* one Ru atom on free-standing graphene bearing a double vacancy with 4 rim substitutions alternating between N and O, adsorbed state, 70-atom supercell of the sheet: r2SCAN+rVV10 work function of the atom-bearing side 4.25 eV